| formula | case | method | remark | result |
|---|---|---|---|---|
| clean TiN(100) surface | full inhibitor layer of 2,2,6,6-tetramethyl-3,5-heptanedione (enol) (bound by Hthd → C11H19O2* + ½ H2), grafting density 1.7 molecules/nm², 1.78 nm² simulation cell | r2SCAN+rVV10 | - | mean surface-adsorbate O-Ti bond length 1.97 Å; mean Q<sub>Bader</sub> of a molecule's largest adsorbed fragment -0.87 e; Δμ<sub>z</sub> of the cell relative to the uninhibited surface, with z along the outward normal and positive meaning positive end outward 0.23 e Å |
| hydroxylated monoclinic ZrO2(-111), with 4.5 bridging OH per nm² | reaction [C5H7O2]* + Zr(NMe2)4 → NMe2* + [C5H7O2]Zr(NMe2)3* (Zr(NMe2)4 = tetrakis(dimethylamido)zirconium) at a full inhibitor layer of acetylacetone (enol) (bound by Hacac + OH* → C5H7O2* + H2O; 3.0 per nm²), 1.33 nm² cell, gas at 10 Pa | transition-state theory on optB88-vdW//r2SCAN+rVV10 | not checked against measurements; a higher saddle may lie on the way; an unconfirmed saddle; other bonds change too; the product can fall back, so it assumes a further step that takes 1 s; with estimated vibrations | log10 of the site-normalised net rate (s⁻¹) at 150 °C, parallel reactions not considered -38.8; log10 of the site-normalised net rate (s⁻¹) at 250 °C, parallel reactions not considered -35.4; log10 of the site-normalised net rate (s⁻¹) at 350 °C, parallel reactions not considered -33.2 |